Simulation summary

- NbPd₂Cu [P4/mmm, #123]: HISS (remark: doubtful: it relaxed to a cell whose proportions differ from the given one's by over 8%) mean density of states in a window of roughly ±0.2 eV centred on EF 0.370 states/eV per atom, spin polarization ratio near the Fermi energy 84.62 %, GH 36.79 GPa, Hill-averaged Young's modulus 102.5 GPa, second-order elastic constant C11 200.1 GPa, second-order elastic constant C12 120.2 GPa
- Co₂Fe₃ [C2/m, #12], under biaxial strain of +2.4% in the (001) plane, other dimensions fixed: HSE06 mean density of states in a window of roughly ±0.2 eV centred on EF 0.260 states/eV per atom, spin polarization ratio near the Fermi energy -9.47 %, maximum atom-resolved spin moment 3.157 μ_B, elastic strain energy 16.19 meV/atom, average in-plane stress (σxx + σyy)/2 (tensile > 0) 8.465 GPa